DFT results

Compound; Case; Method; Remark; Isotropic hf interaction constant a of ⁶⁹Ga [MHz]; Axial hyperfine coupling constant b of ⁶⁹Ga (with A∥ = a + 2b) [MHz]
gallium nitride (GaN); Ge–vacancy defect pair (Ge_{Ga}–Va_{N}), charge +1, spin 1/2, about C3v symmetry, nucleus: Ga with 3 N at 1.94 Å, 3.19 Å from the atom with the most spin, mean of 3 alike; PBEsol on HSE06 geometries; the isotropic part lacks core polarization; 289; 15.2